With HSE06+rVV10 on r2SCAN+rVV10 geometries, we obtain for single Al atom on free-standing ML 1H-WSe<sub>2</sub> with a pair of nearest-neighbour vacant Se columns (remark: not checked against measurements; leaving the opening costs more) an out-of-plane migration barrier through the layer from the landing site of 0.48 eV and a ΔE‡ for passage through the sheet from the most stable site of 0.69 eV. With RPBE on r2SCAN+rVV10 geometries, we obtain for one Mn atom on free-standing monolayer 1T-HfSe2 with two Se vacancies, one in each face and as close as they can be (remark: not checked against measurements; the top is a crossing of two electronic states; the empty opening is metastable; assumes that the spin changes freely) an out-of-plane migration barrier through the layer from the landing site of 1.25 eV. With r2SCAN+rVV10, we obtain for one Hf atom on free-standing monolayer 1H-MoS2 with Nb in place of one Mo (remark: not checked against measurements; a trap on the path costs more to leave; assumes that the spin changes freely) an out-of-plane migration barrier through the layer from the landing site of 2.79 eV. Calculations on one K atom on free-standing graphene with a divacancy whose 4 rim atoms are replaced by O with r2SCAN+rVV10 (remark: not checked against measurements) yield an out-of-plane migration barrier through the layer from the landing site of 3.50 eV. With r2SCAN+rVV10, we obtain for one Co atom on free-standing pristine monolayer h-BN (remark: not checked against measurements; assumes that the spin changes freely) an out-of-plane migration barrier through the layer from the landing site of 5.49 eV. With HSE06+rVV10 on r2SCAN+rVV10 geometries, we obtain for Fe/1T-SnS<sub>2</sub> monolayer with one upper-face S monovacancy (one Fe atom, no substrate) (remark: not checked against measurements) an E<sub>a</sub> for penetration of the sheet from above, from the landing site of 1.44 eV, an energy barrier for penetration through the sheet from below, measured from the landing site of 2.71 eV and a ΔE‡ for passage through the sheet from the most stable site of 2.56 eV. With r2SCAN+rVV10, we obtain for one Hf atom on free-standing graphene with a divacancy (remark: not checked against measurements; leaving the opening costs more) an out-of-plane migration barrier through the layer from the landing site of 2.06 eV. Calculations on one Ni atom on free-standing monolayer 1H-WSe2 with two Se vacancies, one in each face and as close as they can be with rev-vdW-DF2 on r2SCAN+rVV10 geometries (remark: not checked against measurements) yield an out-of-plane migration barrier through the layer from the landing site of 1.93 eV.